Calculated properties

DFT-r2SCAN predicts that Pb substituting for Sb (site 3 of 3) in La4Ni3Sb8 [Fmm2] (1 in 16) has a density of states within about 0.4 eV of the Fermi level of 0.537 states/eV per atom.
DFT-PBEsol predicts that hafnium zirconium niobium nitride (Hf2Zr3NbN6) [P4mm] has a density of states within about 0.4 eV of the Fermi level of 0.338 states/eV per atom.
DFT-HSE06 predicts that TiTa5Pt2 [P-4m2] has a density of states within about 0.4 eV of the Fermi level of 0.588 states/eV per atom, a shear modulus (Hill average) of 121.4 GPa, a Young's modulus (Hill average) of 310.7 GPa, an elastic constant C11 of 469.5 GPa, an elastic constant C12 of 120.9 GPa and an elastic constant C13 of 119.3 GPa.
HSEsol predicts that Ti2In [I4/mmm] has a density of states within about 0.4 eV of the Fermi level of 0.581 states/eV per atom.
DFT-PBEsol gives a gallium-on-silicon substitution in A15 V3Si (site fraction 1/8) a density of states within about 0.4 eV of the Fermi level of 1.252 states/eV per atom.
DFT-HSE06 gives a neutral platinum-on-palladium antisite defect (5-fold site) in calcium platinum palladium silicide (Ca2PtPd3Si4) [P-4m2] (40-atom simulation cell) a density of states within about 0.4 eV of the Fermi level of 0.368 states/eV per atom.
DFT-HSE06 predicts that an iron-on-cobalt substitution (site 6 of 7) in intermetallic Ru2Co7Cu7 [P3m1] (doped with 14.3% iron) has a density of states within about 0.4 eV of the Fermi level of 0.369 states/eV per atom, a spin polarisation near the Fermi level of -13.69 %, a net spin moment of the cell of 15.13 μB and a largest spin moment on one atom of 3.243 μB.
SOGGA predicts that a silver-on-ruthenium substitution in barium lanthanum ruthenium germanide (BaLaRu2Ge2) [P4mm] (site fraction 1/8) has a density of states within about 0.4 eV of the Fermi level of 0.702 states/eV per atom.